Calculated properties

* scission by HF(aq) with HCl(aq) of the Si–N bond in the Si(OH)F<sub>2</sub>-NHSiH<sub>3</sub> cluster model of SiN_x, associative mechanism, 3 additional explicit waters, preformed etchant complex at 1 mol/L: ωB97M-V/SMD//B3LYP-D4 (remark: this method missed its lab check; no saddle was found, so a constrained structure stands in for it) electronic energy of TS2 (Si-N bond cleavage) relative to the separated reactants -70.5 kJ/mol
* the aqueous oxidation of the Si-H bond of Si-H at a corner of a ten-atom cage cut from silicon and capped with H, as on a (111) face (a cluster model of silicon) by H2O2 with NH3, 3 further explicit waters, etchant at 1 mol/L, its parts already together, multistep oxidation: ωB97M-V/SMD//B3LYP-D4 (remark: this method missed its lab check; probably too high, as this functional overestimates saddles with a long O-O bond) ΔE<sub>TS2</sub> vs. isolated reactants, H-O formation + Si-H scission + O-O scission + H transfer 59.9 kJ/mol
* wet-etch step in which aqueous F⁻ together with NH<sub>4</sub>⁺ breaks the Si-Ge bond of SiH<sub>2</sub>(GeH<sub>3</sub>)-GeH<sub>3</sub> (cluster model for SiGe), associative mechanism, 3 additional explicit waters, preformed etchant complex at 1 mol/L: ωB97M-V/SMD//B3LYP-D4 (remark: this method missed its lab check; no saddle was found, so a constrained structure stands in for it) electronic energy of TS2 (Si-Ge bond cleavage) relative to the separated reactants 19.0 kJ/mol, E<sub>el</sub>(TS3, Si–O forming) − E<sub>el</sub>(separated reactants) 23.1 kJ/mol